Calculated properties

Calculations on a Cu₂Al(001) slab (#63) (10.6 Å film) with r2SCAN yield a work function of 4.78 eV.
With PET-OMAD-S (machine-learned potential), we obtain for NbMoWPt₂Si₆ (#8) a transverse speed of sound in a polycrystal of 2.742 km/s and an elastic Debye temperature of 377.3 K.
Calculations on Au_Cd in Mg₂Ag₃Cd₃ (#187) (1 in 9) with PBEsol yield a substitution energy of -0.66 eV.
With LDA, we obtain for K₂PdF₄ (#12) (remark: doubtful: it relaxed to a cell whose proportions differ from the given one's by over 8%) a volume of 15.7 Å³ per atom.
With PET-OMat-S (machine-learned potential), we obtain for La2PuB6C3 (R-3m) (remark: not the ground state) an elastic constant C44 of 69.54 GPa, a highest zone-centre vibration of the computed cell of 1396 cm⁻¹, an energy of mixing from PuB2C and LaB2C in the R-3m structure of 52.02 meV/atom, a Poisson's ratio (Hill average) of 0.227, a longitudinal speed of sound in a polycrystal of 6.317 km/s and a transverse speed of sound in a polycrystal of 3.752 km/s.
With HSE06, we obtain for the (10-10) surface of VAl5 (P6322) (8.4 Å film) a density of states within about 0.2 eV of the Fermi level of 0.328 states/eV per atom, a spin polarisation near the Fermi level of -21.03 % and a largest spin moment on one atom of 2.587 μB.
Calculations on Te_Ru in hexagonal perovskite Ba₃CaRu₂O₉ (1 in 4) with HSE06 (remark: not the ground state) yield a theoretical gap between filled and empty levels of 1.276 eV, a net spin moment of the cell of 8 μB and a largest spin moment on one atom of 1.646 μB.
Calculations on neutral Va_Ca (next to 3 Ca, 1 In and 12 Rh) in Ca₃Rh₈In (#8) (36-atom cell) with PBEsol yield a density of states within about 0.4 eV of the Fermi level of 1.084 states/eV per atom.
Calculations on a Zr₂VSi₂(100) slab (#127) (13.3 Å film) with PBEsol yield a work function of 3.78 eV.
Calculations on an ordered Cd₀.₈Hg₀.₂S₀.₆Se₀.₄(010) slab (#160) (8.4 Å film) with PBEsol yield a surface energy of 0.33 J/m².
Calculations on HfTi4Mo3Si8 (Pmm2) with WC yield a density of states within about 0.4 eV of the Fermi level of 0.575 states/eV per atom.
With LDA, we obtain for Cu substituting for Si in Ti5Si3 (P63/mcm) (16.7% Cu) a density of states within about 0.4 eV of the Fermi level of 0.871 states/eV per atom.
Calculations on neutral Va_Ag in MgAgF₄ (#14) (24-atom cell, from the pure elements) with r²SCAN+SOC (remark: doubtful: it includes the strain energy of another functional's geometry) yield a formation energy of 3.16 eV.
With r²SCAN+D3(BJ)-ATM, we obtain for Ga substituting for Al in In4AlAs4Sb (I-4m2) (1 in 5) (remark: doubtful: it includes the strain energy of another functional's geometry) a substitution energy of 0.39 eV.
With LDA, we obtain for neutral Va_Zr in Sc₃ZrO (#221) (40-atom cell) a density of states within about 0.4 eV of the Fermi level of 1.200 states/eV per atom.
With PBEsol, we obtain for Cl_S (site 3 of 3) in La₃CuSiS₇ (#173) (1 in 28) a substitution energy of 0.75 eV.